* hydroxylated monoclinic HfO2(-111) surface (2.3 terminal OH/nm², 2.3 bridging OH/nm²), surface Hf atom (bonded to 6 O, and to O of the adsorbate; 1.6 Å below the adsorbate-free surface's top heavy atom; one of 2 alike) beside the adsorbed product of the step O-H* + Ti(OiPr)4 → O-Ti(OiPr)3* + iPrOH, coverage 0.76 per nm²: HSE06 ΔSCF on r²SCAN+rVV10 geometries (remark: its lab check passed, but had no case like this; the product may have lower forms; less sure for a transition metal in a compound) Hf 4f7/2 BE shift from the substrate signal 0.13 eV